Calculated properties

## CdHgS2 [R3m], at 4.5 GPa
PET-OMat-S (machine-learned potential) results
remark: without LO-TO splitting
highest zone-center phonon: 311 cm⁻¹

## Ti3Mo2Pt [P4/mmm]
r²SCAN results
volume: 15.7 Å³ per atom

## CsNaLiTaS4 [I-4], at 3 GPa
rev-vdW-DF2 results
calculated band gap: 2.49 eV

## GaBNSb [P3m1], +2.4% biaxial strain in the (0001) plane
LDA results
volume: 15.2 Å³ per atom

## NbVO5 [P4/nmm]
PBEsol+U results
volume: 13.3 Å³ per atom

## ScKSe2 [R3m]
PET-OMAD-S (machine-learned potential) results
volume: 27.8 Å³ per atom

## Mg2Si [Fm-3m], +2% biaxial strain in the (001) plane, other dimensions held
LC-ωPBE results
calculated band gap: 4.22 eV
experimental value: unstrained Mg2Si (cubic, Fm-3m): band gap = 0.77 eV

## orthorhombic palladium monogermanide
r²SCAN results
density of states within about 0.4 eV of the Fermi level: 0.260 states/eV per atom
highest zone-centre vibration of the computed cell: 232.9 cm⁻¹